Q: What does PET-MAD-S 1.6 (machine-learned potential) give for a zinc-blende ZnPo(110) slab (11.1 Å thick film)?
A: The surface energy is 0.3 J/m².

Q: What does DFT-LDA give for rhombohedral Al4Ni2RhIr [R-3m, no. 166]?
A: The theoretical band gap is 0.0 eV.

Q: What does DFT (PBEsol) give for monoclinic Lu3Li3Se5S [Cm, no. 8]?
A: The theoretical band gap is 1.5 eV.

Q: What does DFT (r2SCAN) give for Ga substituting for Al in ScNiAl [P31m] (1 in 9)?
A: The change in volume per atom is -0.245 %.

Task: estimate the hybrid DFT (HSE06) result for La2Co3RhPt6 [C2/m] (remark: not the ground state; doubtful: the cell isn't fully relaxed).
Answer: density of states within about 0.4 eV of the Fermi level 0.334 states/eV per atom, spin polarisation near the Fermi level -16.56 %, largest spin moment on one atom 2.529 μB and energy of mixing from LaRh2Pt3 and LaCo2Pt3 in the Cmmm structure -22.33 meV/atom

Q: What does r2SCAN+SOC give for a Ti dopant on a Nb site (Ti_Nb) in tetragonal Mo4NbTa3 [P4/mmm, no. 123] (substituted fraction x = 1/4)?
A: The density of states within about 0.4 eV of the Fermi level is 0.782 states/eV per atom.

Task: estimate the DFT-LDA result for an In dopant on a Si site (In_Si) (next to 4 Ir and 1 Si) in orthorhombic RhIr3La2Si4 [C222, no. 21] (substituted fraction x = 1/12).
Answer: density of states within about 0.4 eV of the Fermi level 0.459 states/eV per atom

Task: estimate the DFT (r2SCAN) result for Ti2WPd3Ge3 [Amm2].
Answer: density of states within about 0.4 eV of the Fermi level 0.700 states/eV per atom